Computed values

1. TiSi2 (titanium disilicide) (Cmcm), one excess P atom, having taken the site of one Si, which it pushed off: r²SCAN + defect scattering theory (remark: not checked against measurements; less reliable, as a host atom has left its site) average residual resistivity per at.% over crystal directions, dilute limit 54.3 μΩ cm per at.%, a-axis residual resistivity per atomic percent in the dilute limit 29.2 μΩ cm per at.%, b-axis residual resistivity per atomic percent in the dilute limit 103 μΩ cm per at.%, Δρ0,c per at.% in the dilute limit 30.6 μΩ cm per at.%
2. the gas-phase addition Ta((CH3)3CN)(N(CH3)2)3 + BCl3 → Ta(BCl2NC(CH3)3)(N(CH3)2)3Cl: PBE0-D3(BJ)//ωB97X-D3(BJ) (remark: not checked against measurements; a lower saddle may exist) enthalpy of the singlet transition state for step 2 of 2 relative to the separated reactants at 298 K -115.2 kJ/mol
3. splitting of surface-bound SiCl2I into surface-bound SiClI and one chlorine adatom on the nickel/silicon-terminated (010) face of NiSi (b the shortest axis, c the longest): rev-vdW-DF2 (remark: not checked against measurements) ΔrE for separately adsorbed species -0.79 eV
4. cristobalite-like germanium diselenide (I-42d), tungsten interstitial defect (W_i): DD-RSH-CAM (remark: a lower state may be missing; spin-orbit coupling matters here, and is left out; less sure for a partly filled d or f shell; this method missed its lab check) (+3/+2) level relative to the valence band maximum 0.82 eV, (+3/+2) level's depth below the conduction band minimum 2.03 eV, (+2/+1) level relative to the valence band maximum 1.48 eV, (+2/+1) level's depth below the conduction band minimum 1.37 eV, (-1/-3) level relative to the valence band maximum 2.11 eV, (-1/-3) level's depth below the conduction band minimum 0.74 eV